First-principles data

formula	case	functional	remark	mean energy of the second-lowest majority-spin Ce f level in the conduction band (above the valence band edge) [eV]	bottom of the second-lowest majority-spin Ce f level in the conduction band (above the valence band edge) [eV]	top of the second-lowest majority-spin Ce f level in the conduction band (above the valence band edge) [eV]	filling of the second-lowest majority-spin Ce f level in the conduction band [%]	share on Ce of the second-lowest majority-spin Ce f level in the conduction band [%]
R3m-structured InGaZnO4 with 7.7×10²⁰ Ce atoms per cubic centimeter in place of 6.25% of its Ga atoms	periodically doped crystal, Ga and Zn segregated by layer, neutral dopants, cell held at the pristine r2SCAN size and shape, no spin-orbit interaction	LAK on r²SCAN geometries	not checked against measurements; its carriers are neither clearly free nor bound	3.74	3.60	4.02	0.0	88